First-principles data

| Formula | Symmetry | System | Functional | Remark | Result |
|---|---|---|---|---|---|
| tungsten(IV) telluride | - | two-dimensional crystal, bilayer, 180° twist, Te on top of W | HSE06 | - | theoretical smallest direct gap 1.583 eV |
| SnSiGe | Pmma, No. 51 | 1:1 superlattice | PBE | - | density of states within about 0.4 eV of the Fermi level 0.120 states/eV per atom |
| AlScBi2O6 | R3, No. 146 | 1:1 superlattice | SevenNet-0 (machine-learned potential) | - | elastic Debye temperature 365.2 K |
| Sb2Se2Te | - | two-dimensional crystal | PBE+D3(BJ) | doubtful | electron affinity 4.15 eV |
| cobalt(IV) oxide | - | two-dimensional crystal | PBE+D3(BJ) | - | density of states within about 0.2 eV of the Fermi level 0.713 states/eV per atom; spin polarisation near the Fermi level -86.77 %; largest spin moment on one atom 0.763 μB |
| GaInSTe | - | two-dimensional crystal, bilayer, 180° twist, S on top of Ga | PBE+D3(BJ) | - | binding energy of the two layers 0.293 J/m² |
| Zn2SeS | P3m1 | 2 + 2 superlattice | PBEsol | - | theoretical band gap 1.40 eV |
| Ag3Al3Li2 | Pmmn, No. 59 | 2:2 superlattice | r2SCAN | - | volume 15.9 Å³/atom |
| CdHg2Zn3Se3S3 | Cm | 2 + 2 superlattice | PBE | - | formation energy -0.49 eV/atom |
| Ga2PAs | Cm, No. 8 | - | PBEsol | - | lattice constant a 14.55 Å; lattice constant b 3.912 Å; lattice constant c 6.768 Å; density 4.778 g/cm³; mean distance to the nearest neighbour 2.380 Å; β of the conventional cell 117.7 ° |
| Ti2SiGe | Pmmm, No. 47 | - | LDA | - | theoretical band gap 0.00 eV |
| CuAu-ordered AlGaAs2 | P-4m2 | - | GFN1-xTB (tight binding) | - | volume 22.8 Å³/atom |